[r²SCAN] calcium palladium oxide (CaPdO3) [P6322]: effective mass of electrons = 3.20 m_0
[r²SCAN] zinc neptunium fluoride (ZnNpF6) [Fm-3m]: effective mass of electrons = 31.00 m_0
[r²SCAN] KBi(CO3)2 [C2/c]: effective mass of electrons = 2.00 m_0
[r2SCAN+U] lithium nickel oxide (LiNiO2) [C2/m]: effective mass of electrons = 2.50 m_0
[r2SCAN+rVV10] K2LiAlBi2 [Ibam]: effective mass of electrons = 0.65 m_0
[r²SCAN] cubic ZnSe: effective mass of electrons = 0.13 m_0 [lab value: electron mass = 0.16 m_e (cubic)]
[r2SCAN+rVV10] Tl5InCl6 [C2/m]: effective mass of electrons = 0.34 m_0
[r2SCAN+rVV10] rubidium yttrium neptunium sulfide (Rb3YNp2S6) [C2/m]: effective mass of electrons = 0.42 m_0